DFT results

When PtGeSe (space group P2₁/c) is calculated with r2SCAN, the formation energy is -0.59 eV/atom.

We ran r2SCAN on Pt₅Sn (space group C2/m) and found that its formation energy is -0.23 eV/atom.